First-principles data

crystal  space group  method  result
Pt5InTe  P4/mmm  r2SCAN meta-GGA  NN Pt–Te separation 2.72 angstrom; NN Pt–In separation 2.83 angstrom
RuCoLa  Imma  r2SCAN meta-GGA  NN Co–Ru separation 2.63 angstrom; NN La–Ru separation 2.84 angstrom
PuNiZnO6  C2/c  r2SCAN+U  NN Ni–O separation 1.87 angstrom; NN Pu–O separation 1.94 angstrom; NN Zn–O separation 2.05 angstrom
Nb5P4  I4/m  r2SCAN meta-GGA  NN Nb–P separation 2.55 angstrom
OsFr2Cl6  Fm-3m  r2SCAN+rVV10  NN Os–Cl separation 2.35 angstrom; NN Fr–Cl separation 3.64 angstrom
Sr2PtSi3  P6/mmm  r2SCAN meta-GGA  NN Pt–Si separation 2.38 angstrom; NN Sr–Si separation 3.33 angstrom
Ir4Co  I4/m  r2SCAN meta-GGA  closest Ir–Ir contact distance 2.66 angstrom; NN Co–Ir separation 2.67 angstrom
Pt5Pd6Rh  Immm  r2SCAN meta-GGA  NN Pd–Pt separation 2.74 angstrom; closest Pt–Pt contact distance 2.74 angstrom; closest Pd–Pd contact distance 2.75 angstrom; NN Rh–Pt separation 2.75 angstrom
Hf2CrTl2S6  C2/m  r2SCAN meta-GGA  NN Cr–S separation 2.47 angstrom; NN Hf–S separation 2.53 angstrom; NN Tl–S separation 3.18 angstrom
ZnAuNi2  P4/mmm  r2SCAN meta-GGA  NN Ni–Au separation 2.61 angstrom; NN Ni–Zn separation 2.61 angstrom
Rh3Cs2O6  C2/m  r2SCAN meta-GGA  NN Rh–O separation 2.05 angstrom; NN Cs–O separation 2.96 angstrom
Zn2PtPd8  C2/m  r2SCAN meta-GGA  NN Pd–Pt separation 2.70 angstrom; NN Pd–Zn separation 2.70 angstrom